Computed values

DFT (PBEsol) predicts that Nb3AsP2 (space group C2) (+1.6% biaxial strain in the (001) plane, other dimensions held) has a strain energy of 11.26 meV atom⁻¹ and a ⟨σ∥⟩ (tension positive) of 7.084 GPa.